First-principles data

gaseous SbS, name: antimony monosulfide / binary-encounter-Bethe (BEB) theory on Hartree-Fock orbitals with an ωB97M-V threshold (remark: not checked against measurements) / total electron-impact ionization cross section at 8 eV: 0.0388 Å² / total electron-impact ionization cross section at 10 eV: 0.483 Å² / total electron-impact ionization cross section at 12 eV: 1.40 Å² / total electron-impact ionization cross section at 15 eV: 3.15 Å² / total electron-impact ionization cross section at 20 eV: 5.31 Å² / total electron-impact ionization cross section at 30 eV: 7.65 Å²
gaseous Mo(Me-amd), name: (N,N'-dimethylacetamidinato)molybdenum / binary-encounter-Bethe (BEB) theory on Hartree-Fock orbitals with an ωB97M-V threshold (remark: not checked against measurements; Hartree-Fock's electronic state may differ from DFT's) / total electron-impact ionization cross section at 8 eV: 0.902 Å² / total electron-impact ionization cross section at 10 eV: 1.79 Å² / total electron-impact ionization cross section at 12 eV: 2.90 Å² / total electron-impact ionization cross section at 15 eV: 4.84 Å² / total electron-impact ionization cross section at 20 eV: 8.72 Å² / total electron-impact ionization cross section at 30 eV: 14.3 Å²
gaseous GeH2(thf), name: dihydrido(tetrahydrofuran)germanium / binary-encounter-Bethe (BEB) theory on Hartree-Fock orbitals with an ωB97M-V threshold (remark: not checked against measurements) / total electron-impact ionization cross section at 8 eV: 0.0459 Å² / total electron-impact ionization cross section at 10 eV: 0.831 Å² / total electron-impact ionization cross section at 12 eV: 1.72 Å² / total electron-impact ionization cross section at 15 eV: 3.32 Å² / total electron-impact ionization cross section at 20 eV: 6.52 Å² / total electron-impact ionization cross section at 30 eV: 11.3 Å²
gaseous Ta(NtBu)(NEt2), name: (tert-butylimido)(diethylamido)tantalum / binary-encounter-Bethe (BEB) theory on Hartree-Fock orbitals with an ωB97M-V threshold (remark: not checked against measurements; Hartree-Fock's electronic state may differ from DFT's) / total electron-impact ionization cross section at 8 eV: 0.631 Å² / total electron-impact ionization cross section at 10 eV: 1.48 Å² / total electron-impact ionization cross section at 12 eV: 2.82 Å² / total electron-impact ionization cross section at 15 eV: 5.48 Å² / total electron-impact ionization cross section at 20 eV: 11.9 Å² / total electron-impact ionization cross section at 30 eV: 21.2 Å²
gaseous Zr(MeCp), name: (methylcyclopentadienyl)zirconium / binary-encounter-Bethe (BEB) theory on Hartree-Fock orbitals with an ωB97M-V threshold (remark: not checked against measurements; Hartree-Fock's electronic state may differ from DFT's; a ground state's spin is unsure) / total electron-impact ionization cross section at 8 eV: 1.82 Å² / total electron-impact ionization cross section at 10 eV: 3.35 Å² / total electron-impact ionization cross section at 12 eV: 5.02 Å² / total electron-impact ionization cross section at 15 eV: 7.06 Å² / total electron-impact ionization cross section at 20 eV: 10.6 Å² / total electron-impact ionization cross section at 30 eV: 15.5 Å²
gaseous GaH(NMe3), name: hydrido(trimethylamine)gallium / binary-encounter-Bethe (BEB) theory on Hartree-Fock orbitals with an ωB97M-V threshold (remark: not checked against measurements) / total electron-impact ionization cross section at 8 eV: 0.395 Å² / total electron-impact ionization cross section at 10 eV: 1.23 Å² / total electron-impact ionization cross section at 12 eV: 2.04 Å² / total electron-impact ionization cross section at 15 eV: 3.30 Å² / total electron-impact ionization cross section at 20 eV: 6.17 Å² / total electron-impact ionization cross section at 30 eV: 10.4 Å²
gaseous Ta(NtBu), name: (tert-butylimido)tantalum / binary-encounter-Bethe (BEB) theory on Hartree-Fock orbitals with an ωB97M-V threshold (remark: not checked against measurements; its ionization threshold is unsure; Hartree-Fock's electronic state may differ from DFT's) / total electron-impact ionization cross section at 8 eV: 0.345 Å² / total electron-impact ionization cross section at 10 eV: 1.27 Å² / total electron-impact ionization cross section at 12 eV: 2.49 Å² / total electron-impact ionization cross section at 15 eV: 4.52 Å² / total electron-impact ionization cross section at 20 eV: 8.50 Å² / total electron-impact ionization cross section at 30 eV: 13.8 Å²
gaseous Sn(CF3), name: (trifluoromethyl)tin / binary-encounter-Bethe (BEB) theory on Hartree-Fock orbitals with an ωB97M-V threshold (remark: not checked against measurements) / total electron-impact ionization cross section at 8 eV: 0.0487 Å² / total electron-impact ionization cross section at 10 eV: 0.495 Å² / total electron-impact ionization cross section at 12 eV: 1.05 Å² / total electron-impact ionization cross section at 15 eV: 1.81 Å² / total electron-impact ionization cross section at 20 eV: 3.01 Å² / total electron-impact ionization cross section at 30 eV: 5.25 Å²
gaseous AlH(NH2), name: amidohydridoaluminium / binary-encounter-Bethe (BEB) theory on Hartree-Fock orbitals with an ωB97M-V threshold (remark: not checked against measurements) / total electron-impact ionization cross section at 8 eV: 0.0892 Å² / total electron-impact ionization cross section at 10 eV: 0.538 Å² / total electron-impact ionization cross section at 12 eV: 1.03 Å² / total electron-impact ionization cross section at 15 eV: 2.01 Å² / total electron-impact ionization cross section at 20 eV: 3.50 Å² / total electron-impact ionization cross section at 30 eV: 5.31 Å²
gaseous CClI2, name: chlorodiiodomethyl radical / binary-encounter-Bethe (BEB) theory on Hartree-Fock orbitals with an ωB97M-V threshold (remark: not checked against measurements) / total electron-impact ionization cross section at 8 eV: 0.0324 Å² / total electron-impact ionization cross section at 10 eV: 0.319 Å² / total electron-impact ionization cross section at 12 eV: 1.38 Å² / total electron-impact ionization cross section at 15 eV: 3.80 Å² / total electron-impact ionization cross section at 20 eV: 7.45 Å² / total electron-impact ionization cross section at 30 eV: 11.8 Å²
gaseous InMe(SiH3), name: methyl(silyl)indium / binary-encounter-Bethe (BEB) theory on Hartree-Fock orbitals with an ωB97M-V threshold (remark: not checked against measurements) / total electron-impact ionization cross section at 8 eV: 0.296 Å² / total electron-impact ionization cross section at 10 eV: 0.876 Å² / total electron-impact ionization cross section at 12 eV: 1.62 Å² / total electron-impact ionization cross section at 15 eV: 3.14 Å² / total electron-impact ionization cross section at 20 eV: 5.97 Å² / total electron-impact ionization cross section at 30 eV: 9.45 Å²
gaseous Hf(NEtMe), name: (ethylmethylamido)hafnium / binary-encounter-Bethe (BEB) theory on Hartree-Fock orbitals with an ωB97M-V threshold (remark: not checked against measurements; Hartree-Fock's electronic state may differ from DFT's) / total electron-impact ionization cross section at 8 eV: 1.19 Å² / total electron-impact ionization cross section at 10 eV: 2.66 Å² / total electron-impact ionization cross section at 12 eV: 4.03 Å² / total electron-impact ionization cross section at 15 eV: 5.89 Å² / total electron-impact ionization cross section at 20 eV: 9.13 Å² / total electron-impact ionization cross section at 30 eV: 13.3 Å²
gaseous BH2(PH3), name: dihydrido(phosphine)boron / binary-encounter-Bethe (BEB) theory on Hartree-Fock orbitals with an ωB97M-V threshold (remark: not checked against measurements) / total electron-impact ionization cross section at 8 eV: 0.266 Å² / total electron-impact ionization cross section at 10 eV: 0.715 Å² / total electron-impact ionization cross section at 12 eV: 1.07 Å² / total electron-impact ionization cross section at 15 eV: 1.91 Å² / total electron-impact ionization cross section at 20 eV: 3.67 Å² / total electron-impact ionization cross section at 30 eV: 6.09 Å²
gaseous Ir(hfac)(C2H4)2, name: bis(ethylene)(hexafluoroacetylacetonato)iridium / binary-encounter-Bethe (BEB) theory on Hartree-Fock orbitals with an ωB97M-V threshold (remark: not checked against measurements; Hartree-Fock's electronic state may differ from DFT's) / total electron-impact ionization cross section at 8 eV: 0.0199 Å² / total electron-impact ionization cross section at 10 eV: 0.346 Å² / total electron-impact ionization cross section at 12 eV: 1.25 Å² / total electron-impact ionization cross section at 15 eV: 3.36 Å² / total electron-impact ionization cross section at 20 eV: 7.88 Å² / total electron-impact ionization cross section at 30 eV: 17.1 Å²
gaseous Sn(hmds)2, name: bis(bis(trimethylsilyl)amido)tin / binary-encounter-Bethe (BEB) theory on Hartree-Fock orbitals with an ωB97M-V threshold (remark: not checked against measurements) / total electron-impact ionization cross section at 8 eV: 0.0383 Å² / total electron-impact ionization cross section at 10 eV: 0.591 Å² / total electron-impact ionization cross section at 12 eV: 1.87 Å² / total electron-impact ionization cross section at 15 eV: 6.28 Å² / total electron-impact ionization cross section at 20 eV: 19.1 Å² / total electron-impact ionization cross section at 30 eV: 37.0 Å²
gaseous Hf(MeCp)(NMe2)2, name: bis(dimethylamido)(methylcyclopentadienyl)hafnium / binary-encounter-Bethe (BEB) theory on Hartree-Fock orbitals with an ωB97M-V threshold (remark: not checked against measurements; Hartree-Fock's electronic state may differ from DFT's) / total electron-impact ionization cross section at 8 eV: 0.872 Å² / total electron-impact ionization cross section at 10 eV: 2.05 Å² / total electron-impact ionization cross section at 12 eV: 3.77 Å² / total electron-impact ionization cross section at 15 eV: 6.75 Å² / total electron-impact ionization cross section at 20 eV: 13.6 Å² / total electron-impact ionization cross section at 30 eV: 23.8 Å²
gaseous Ti(C5Me5)(OMe), name: methoxo(pentamethylcyclopentadienyl)titanium / binary-encounter-Bethe (BEB) theory on Hartree-Fock orbitals with an ωB97M-V threshold (remark: not checked against measurements; Hartree-Fock's electronic state may differ from DFT's) / total electron-impact ionization cross section at 8 eV: 0.368 Å² / total electron-impact ionization cross section at 10 eV: 1.41 Å² / total electron-impact ionization cross section at 12 eV: 2.63 Å² / total electron-impact ionization cross section at 15 eV: 5.09 Å² / total electron-impact ionization cross section at 20 eV: 11.7 Å² / total electron-impact ionization cross section at 30 eV: 21.6 Å²
gaseous MgBr, name: magnesium monobromide / binary-encounter-Bethe (BEB) theory on Hartree-Fock orbitals with an ωB97M-V threshold (remark: not checked against measurements) / total electron-impact ionization cross section at 8 eV: 0.110 Å² / total electron-impact ionization cross section at 10 eV: 0.648 Å² / total electron-impact ionization cross section at 12 eV: 1.54 Å² / total electron-impact ionization cross section at 15 eV: 3.27 Å² / total electron-impact ionization cross section at 20 eV: 5.28 Å² / total electron-impact ionization cross section at 30 eV: 7.15 Å²
gaseous HfMe3, name: trimethylhafnium / binary-encounter-Bethe (BEB) theory on Hartree-Fock orbitals with an ωB97M-V threshold (remark: not checked against measurements; Hartree-Fock's electronic state may differ from DFT's) / total electron-impact ionization cross section at 8 eV: 0.347 Å² / total electron-impact ionization cross section at 10 eV: 0.780 Å² / total electron-impact ionization cross section at 12 eV: 1.55 Å² / total electron-impact ionization cross section at 15 eV: 3.14 Å² / total electron-impact ionization cross section at 20 eV: 6.62 Å² / total electron-impact ionization cross section at 30 eV: 10.9 Å²
gaseous Ga(EtCp)Me2, name: (ethylcyclopentadienyl)dimethylgallium / binary-encounter-Bethe (BEB) theory on Hartree-Fock orbitals with an ωB97M-V threshold (remark: not checked against measurements) / total electron-impact ionization cross section at 8 eV: 0.00280 Å² / total electron-impact ionization cross section at 10 eV: 0.775 Å² / total electron-impact ionization cross section at 12 eV: 1.78 Å² / total electron-impact ionization cross section at 15 eV: 3.86 Å² / total electron-impact ionization cross section at 20 eV: 9.23 Å² / total electron-impact ionization cross section at 30 eV: 17.1 Å²
gaseous Mo(OAc)2, name: bis(acetato)molybdenum / binary-encounter-Bethe (BEB) theory on Hartree-Fock orbitals with an ωB97M-V threshold (remark: not checked against measurements; Hartree-Fock's electronic state may differ from DFT's) / total electron-impact ionization cross section at 8 eV: 0.00305 Å² / total electron-impact ionization cross section at 10 eV: 0.189 Å² / total electron-impact ionization cross section at 12 eV: 0.552 Å² / total electron-impact ionization cross section at 15 eV: 1.68 Å² / total electron-impact ionization cross section at 20 eV: 4.90 Å² / total electron-impact ionization cross section at 30 eV: 10.6 Å²
gaseous Ir(CO)3, name: tricarbonyliridium / binary-encounter-Bethe (BEB) theory on Hartree-Fock orbitals with an ωB97M-V threshold (remark: not checked against measurements; Hartree-Fock's electronic state may differ from DFT's) / total electron-impact ionization cross section at 8 eV: 0.0126 Å² / total electron-impact ionization cross section at 10 eV: 0.246 Å² / total electron-impact ionization cross section at 12 eV: 0.821 Å² / total electron-impact ionization cross section at 15 eV: 2.02 Å² / total electron-impact ionization cross section at 20 eV: 3.99 Å² / total electron-impact ionization cross section at 30 eV: 7.98 Å²
gaseous Mo(CO)(NH3), name: ammine(carbonyl)molybdenum / binary-encounter-Bethe (BEB) theory on Hartree-Fock orbitals with an ωB97M-V threshold (remark: not checked against measurements; Hartree-Fock's electronic state may differ from DFT's) / total electron-impact ionization cross section at 8 eV: 0.688 Å² / total electron-impact ionization cross section at 10 eV: 1.55 Å² / total electron-impact ionization cross section at 12 eV: 2.60 Å² / total electron-impact ionization cross section at 15 eV: 4.00 Å² / total electron-impact ionization cross section at 20 eV: 6.28 Å² / total electron-impact ionization cross section at 30 eV: 9.52 Å²
gaseous Mo(MeCp)(CO)2(NO), name: dicarbonyl(methylcyclopentadienyl)(nitrosyl)molybdenum / binary-encounter-Bethe (BEB) theory on Hartree-Fock orbitals with an ωB97M-V threshold (remark: not checked against measurements; its ionization threshold is unsure; Hartree-Fock's electronic state may differ from DFT's) / total electron-impact ionization cross section at 8 eV: 0.129 Å² / total electron-impact ionization cross section at 10 eV: 1.08 Å² / total electron-impact ionization cross section at 12 eV: 2.50 Å² / total electron-impact ionization cross section at 15 eV: 4.50 Å² / total electron-impact ionization cross section at 20 eV: 8.83 Å² / total electron-impact ionization cross section at 30 eV: 16.6 Å²